{"compound": "SnBiLiI6", "space_group": "#149", "method": "perturbation theory for the dielectric response (r2SCAN)", "electronic permittivity behind the polarons": 7.19}
{"compound": "Sr5(PO4)3Cl", "space_group": "P63/m", "method": "r2SCAN+rVV10", "remark": "without LO-TO splitting", "highest zone-center phonon frequency [cm-1]": 1105}
{"compound": "PdTeI", "space_group": "#131", "method": "r2SCAN+rVV10", "volume [Å³/atom]": 29.3}
{"compound": "Y2PPo", "space_group": "#166", "method": "PBEsol", "phonon-limited resistivity at 300 K [μΩ cm]": 27.2}
{"compound": "Sn2Y3Ge3", "space_group": "#63", "method": "r2SCAN+rVV10", "net magnetic moment [μB/atom]": 0.00}
{"compound": "zinc titanium nitride (ZnTiN2)", "space_group": "#26", "method": "r2SCAN", "volume [Å³/atom]": 11.9}
{"compound": "TaGeAs", "space_group": "P4/nmm", "method": "r2SCAN", "phonon-limited resistivity at 300 K along the best direction in r2SCAN [μΩ cm]": 42.60}
{"compound": "Rb2MgGeCl6", "space_group": "R-3", "method": "HSE06", "calculated band gap [eV]": 4.10}
{"compound": "perovskite strontium cerium oxide", "method": "DD-r2SCANH with spin-orbit coupling", "calculated band gap [eV]": 4.63}
{"compound": "RbPb2IO6", "space_group": "R3", "method": "r2SCAN, of the electrons alone, at long wavelengths", "birefringence": 0.039, "refractive index": 2.230}
{"compound": "Nb2Be3", "space_group": "Fdd2", "method": "r2SCAN", "formation energy [eV/atom]": -0.18}
{"compound": "Zr3RbC2O2", "space_group": "#194", "method": "r2SCAN", "calculated band gap [eV]": 0.00}